First-principles data

We ran DFT-PBEsol on ordered Mg₀.₅Zn₀.₅SnO₃ (R3, #146) and found that its density is 6.172 g/cm³, its average nearest-neighbor distance ⟨d_NN⟩ is 2.035 Å, its cell length a is 5.290 Å, its length of lattice vector c is 14.09 Å and its ⟨d_NN⟩ (Sn site, 6-fold coordination) is 2.086 Å.
We ran PBE+D3(BJ) on GePbCSn (P-4m2, #115) ((001) biaxial strain, ε = -0.8%) and found that its direction-averaged in-plane stress σ_ip (positive for tension) is -0.626 GPa.